According to GGA-PBE, the (112̄0) HfZrC₂ surface in R3̄m, #166 (6.6 Å slab) has a mean distance to the nearest neighbour of 2.170 Å, a distance between the film's outermost nuclei of 4.729 Å and a shortest distance between two atoms of 2.152 Å.

At the GGA-PBE level, the (110) surface of WGeSi in I4mm (11.6 Å film) shows a mean distance to the nearest neighbour of 2.568 Å, a distance between the film's outermost nuclei of 9.712 Å and a shortest distance between two atoms of 2.495 Å.

According to GGA-PBEsol, the (100) CeRuPO surface in P4/nmm, #129 (4.0 Å slab) has a mean distance to the nearest neighbour of 2.216 Å, a distance between the film's outermost nuclei of 2.500 Å and a shortest distance between two atoms of 2.204 Å.

According to LDA, the (100) Cr₃Fe₂ surface in C2/m, #12 (5.7 Å slab) has a mean distance to the nearest neighbour of 2.237 Å, a distance between the film's outermost nuclei of 4.213 Å and a shortest distance between two atoms of 2.199 Å.

At the GGA-PBE level, the (112̄0) WMoN₂ surface in P3m1, #156 (8.8 Å slab) shows a mean distance to the nearest neighbour of 1.995 Å, a distance between the film's outermost nuclei of 7.692 Å and a shortest distance between two atoms of 1.938 Å.

According to GGA-PBEsol, the (112̄0) Al₂PSb surface in P3m1, #156 (8.2 Å slab) has a mean distance to the nearest neighbour of 2.416 Å, a distance between the film's outermost nuclei of 7.265 Å and a shortest distance between two atoms of 2.318 Å.

According to GGA-PBEsol, the (101) CuAl2-type iron digermanide surface (7.5 Å slab) (remark: not the ground state) has a mean distance to the nearest neighbour of 2.416 Å, a distance between the film's outermost nuclei of 6.149 Å and a shortest distance between two atoms of 2.393 Å.

According to r²SCAN, the (100) TlSe-type thallium indium disulfide surface in I4/mcm, #140 (15.5 Å slab) has a mean distance to the nearest neighbour of 2.695 Å, a distance between the film's outermost nuclei of 14.32 Å and a shortest distance between two atoms of 2.466 Å.

According to r²SCAN, the (010) TaNbP₂ surface in Imm2, #44 (8.4 Å slab) has a mean distance to the nearest neighbour of 2.460 Å, a distance between the film's outermost nuclei of 6.695 Å and a shortest distance between two atoms of 2.359 Å.

At the GGA-PBE level, the (100) Ga₄AlP₅ surface in Imm2, #44 (3.9 Å slab) shows a mean distance to the nearest neighbour of 2.304 Å, a distance between the film's outermost nuclei of 2.350 Å and a shortest distance between two atoms of 2.303 Å.

According to GGA-PBEsol, the (110) FeCoNi₂ surface in Pmmm, #47 (4.0 Å slab) has a mean distance to the nearest neighbour of 2.373 Å, a distance between the film's outermost nuclei of 1.954 Å and a shortest distance between two atoms of 2.351 Å.

At the GGA-PBE level, the (11-20) surface of Pb2SnS2Te in P3m1 (4.3 Å film) shows a mean distance to the nearest neighbour of 2.731 Å, a distance between the film's outermost nuclei of 2.259 Å and a shortest distance between two atoms of 2.607 Å.

According to GGA-PBE, the (001) manganese ditelluride surface in Pa3̄, #205 (6.7 Å slab) (remark: doubtful) has a mean distance to the nearest neighbour of 2.681 Å and a shortest distance between two atoms of 2.663 Å.

At the GGA-PBEsol level, a thin (101̄0)-oriented layer of zirconium mononitride (approx. thickness 11 Å, As instead of the outermost N) shows a mean distance to the nearest neighbour of 2.338 Å, a height between the outermost atoms of 11.68 Å and a distance from a replaced site to the nearest atom of the rest of the film of 2.760 Å.

At the PBE+D3(BJ) level, a sheet of MoSTe in P3m1 (3 layers) shows a mean distance to the nearest neighbour of 2.514 Å, a height between the outermost atoms of 16.06 Å and a mean spacing of the layers of 6.263 Å.

At the GGA-PBE level, the (110) NaScPd₂ surface in P4/mmm, #123 (4.6 Å slab) shows a mean distance to the nearest neighbour of 2.737 Å, a distance between the film's outermost nuclei of 2.673 Å and a shortest distance between two atoms of 2.612 Å.

At the r²SCAN level, the (101̄0) ZrSiC₂ surface in P6₃mc, #186 (8.5 Å slab) shows a mean distance to the nearest neighbour of 1.921 Å, a distance between the film's outermost nuclei of 8.297 Å and a shortest distance between two atoms of 1.800 Å.

At the GGA-PBEsol level, the (101) ditantalum silicide surface in I4/mcm, #140 (7.8 Å slab) shows a mean distance to the nearest neighbour of 2.566 Å, a distance between the film's outermost nuclei of 6.220 Å and a shortest distance between two atoms of 2.488 Å.

According to GGA-PBE, the (0001) surface of delta-Ni2Al3 in P-3m1 (9.8 Å film) has a mean distance to the nearest neighbour of 2.424 Å, a distance between the film's outermost nuclei of 8.193 Å and a shortest distance between two atoms of 2.410 Å.

At the GGA-PBE level, the (100) surface of Pb4SnS5 in I4/mmm (6.3 Å film) shows a mean distance to the nearest neighbour of 2.748 Å, a distance between the film's outermost nuclei of 4.106 Å and a shortest distance between two atoms of 2.597 Å.

At the GGA-PBEsol level, the (101̄1) CdAl₄ surface in R3̄m, #166 (10.0 Å slab) shows a mean distance to the nearest neighbour of 2.751 Å, a distance between the film's outermost nuclei of 8.367 Å and a shortest distance between two atoms of 2.704 Å.

At the GGA-PBEsol level, the (010) surface of HfTi2NbN4 in C2/m (7.6 Å film) shows a mean distance to the nearest neighbour of 2.041 Å, a distance between the film's outermost nuclei of 6.058 Å and a shortest distance between two atoms of 1.971 Å.

According to GGA-PBEsol, the (100) Sr₄As₂O surface in I4/mmm, #139 (4.8 Å slab) has a mean distance to the nearest neighbour of 2.711 Å, a distance between the film's outermost nuclei of 2.720 Å and a shortest distance between two atoms of 2.415 Å.

At the GGA-PBEsol level, the (100) D022 titanium trialuminide surface (7.6 Å slab) shows a mean distance to the nearest neighbour of 2.696 Å, a distance between the film's outermost nuclei of 5.813 Å and a shortest distance between two atoms of 2.682 Å.

According to GGA-PBEsol, a thin (010)-oriented layer of FeNiB₂ (≈9-Å-thick layer with the outermost Fe substituted by Mn, indices in the ordered crystal's lattice basis) has a mean distance to the nearest neighbour of 1.925 Å, a height between the outermost atoms of 7.519 Å and a distance from a replaced site to the nearest atom of the rest of the film of 2.096 Å.

At the GGA-PBEsol level, the (10-10) surface of Cr2C in P-3m1 (7.3 Å film) (remark: doubtful) shows a mean distance to the nearest neighbour of 1.917 Å, a distance between the film's outermost nuclei of 5.746 Å and a shortest distance between two atoms of 1.884 Å.

At the GGA-PBE level, the (010) surface of WVO4 in Cmmm (13.7 Å film) shows a mean distance to the nearest neighbour of 1.951 Å, a distance between the film's outermost nuclei of 13.19 Å and a shortest distance between two atoms of 1.856 Å.

At the GGA-PBEsol level, the (001) MnGa surface in P2₁3, #198 (9.4 Å slab) shows a mean distance to the nearest neighbour of 2.459 Å, a distance between the film's outermost nuclei of 7.757 Å and a shortest distance between two atoms of 2.419 Å.

At the GGA-PBE level, the (112̄0) GaAl₃Sb₄ surface in R3m, #160 (8.8 Å slab) shows a mean distance to the nearest neighbour of 2.683 Å, a distance between the film's outermost nuclei of 7.214 Å and a shortest distance between two atoms of 2.668 Å.

According to GGA-PBEsol, the (100) titanium monosilicide surface in Cmmm, #65 (16.3 Å slab) has a mean distance to the nearest neighbour of 2.611 Å, a distance between the film's outermost nuclei of 14.53 Å and a shortest distance between two atoms of 2.589 Å.

According to GGA-PBEsol, the (100) LaSbTe surface in P4/nmm, #129 (8.7 Å slab) has a mean distance to the nearest neighbour of 3.035 Å, a distance between the film's outermost nuclei of 7.169 Å and a shortest distance between two atoms of 2.919 Å.

At the PBE+D3(BJ) level, an atomically thin sheet of HfZrS₄ in P2/m, #10 (N = 2 layers) shows a mean distance to the nearest neighbour of 2.541 Å, a height between the outermost atoms of 8.688 Å and a mean spacing of the layers of 5.767 Å.